| compound | symmetry | system | observed | method | result |
|---|---|---|---|---|---|
| orthorhombic NaAgS | Pnma, No. 62 | external pressure of 8 GPa | - | PBE | crystallographic density D_x 5.206 g/cm3; mean nearest-neighbour distance 2.596 Å; minimum first-shell coordination distance d_min of Na 2.752 Å; first-shell Na bond distance (max.) 3.093 Å; ΔV/V_0 -28.73 % |
| orthorhombic TaNb3As2N2 | Pmm2, No. 25 | - | - | PBEsol | crystallographic density D_x 9.536 g/cm3; mean nearest-neighbour distance 2.383 Å; lattice parameter a 3.100 Å; b 3.134 Å; c lattice constant 11.43 Å; average distance from the N site to its 6 nearest neighbors 2.322 Å |
| hexagonal LaZn3Si2 | P6/mmm, No. 191 | - | - | PBEsol | crystallographic density D_x 6.169 g/cm3; mean nearest-neighbour distance 2.654 Å; lattice parameter a 5.545 Å; c lattice constant 3.955 Å; average distance from the Zn site to its 8 nearest neighbors 2.658 Å |
| MoZr2C2N | P3m1 | - | - | PBEsol | crystallographic density D_x 7.546 g/cm3; mean nearest-neighbour distance 2.236 Å; lattice parameter a 3.218 Å; c lattice constant 7.765 Å; average distance from the Mo site to its 6 nearest neighbors 2.211 Å |
| alpha-MoSi2 | I4/mmm | - | density = 6.2 g/cm³ (ceramic, true density), a = 3.21, c = 7.88 Å (MoSi2 type (C11b)) | PBE | crystallographic density D_x 6.196 g/cm3; mean nearest-neighbour distance 2.605 Å; lattice parameter a 3.218 Å; c lattice constant 7.875 Å; average distance from the Mo site to its 10 nearest neighbors 2.624 Å |
| trigonal In4Al2N5P | P3m1, No. 156 | - | - | r2SCAN | crystallographic density D_x 5.537 g/cm3; mean nearest-neighbour distance 2.063 Å; lattice parameter a 3.518 Å; c lattice constant 17.19 Å; d_avg (In site to first-shell neighbours) 2.160 Å |
| trigonal YSc3Al2N6 | P3m1, No. 156 | P3m1 chemical order, 25% hetero-pairs | - | r2SCAN | crystallographic density D_x 4.593 g/cm3; mean nearest-neighbour distance 2.193 Å; lattice parameter a 3.141 Å; c lattice constant 30.61 Å |
| trigonal AgNiAl3 | P3m1, No. 156 | - | - | PBE | crystallographic density D_x 5.199 g/cm3; mean nearest-neighbour distance 2.494 Å; lattice parameter a 4.210 Å; c lattice constant 5.152 Å; average distance from the Ag site to its 11 nearest neighbors 2.732 Å |
| orthorhombic CsFeSe2 | Immm, No. 71 | AFM, alternating (100) planes | - | PBE | crystallographic density D_x 4.299 g/cm3; mean nearest-neighbour distance 2.673 Å |
| Re2S4Cl5 | P1 | - | - | r2SCAN+rVV10 | crystallographic density D_x 3.962 g/cm3; mean nearest-neighbour distance 2.176 Å; lattice parameter a 6.069 Å; b 6.215 Å; c lattice constant 7.899 Å; d_avg (S site to first-shell neighbours) 2.092 Å |
| cubic iron | Fm-3m, No. 225 | - | Fe (α, Im-3m): density = 7.87 g/cm³ | LDA | crystallographic density D_x 9.633 g/cm3; mean nearest-neighbour distance 2.388 Å; lattice parameter a 3.377 Å; shortest interatomic distance involving Fe 2.388 Å |
| rhombohedral Mg2SnGeO6 | R3, No. 146 | - | - | PBEsol | crystallographic density D_x 5.378 g/cm3; mean nearest-neighbour distance 1.955 Å; lattice parameter a 5.132 Å; c lattice constant 13.64 Å; average distance from the Mg site to its 3 nearest neighbors 2.028 Å |
| rock salt sodium bromide | - | - | density = 3.2 g/cm³ (cubic, 298 K), a = 5.96 Å (cubic, single crystal) | PBEsol | crystallographic density D_x 3.291 g/cm3; mean nearest-neighbour distance 2.961 Å; lattice parameter a 5.922 Å; average distance from the Na site to its 6 nearest neighbors 2.961 Å |
| Ge4Sn2S4TeSe | Amm2 | - | - | PBE | crystallographic density D_x 4.949 g/cm3; mean nearest-neighbour distance 2.601 Å; lattice parameter a 5.747 Å; b 5.747 Å; c lattice constant 17.53 Å; d_avg (Ge site to first-shell neighbours) 2.864 Å |
| monoclinic FeCo2PtB4 | Pm, No. 6 | - | - | PBEsol | crystallographic density D_x 10.29 g/cm3; mean nearest-neighbour distance 1.969 Å; lattice parameter a 3.966 Å; b 3.130 Å; c lattice constant 5.361 Å; conventional-cell β 92.24 ° |
| In2GaAlSe6 | Cm | - | - | PBE | crystallographic density D_x 5.243 g/cm3; mean nearest-neighbour distance 2.562 Å; lattice parameter a 16.70 Å; b 3.988 Å; c lattice constant 7.798 Å; conventional-cell β 102.7 ° |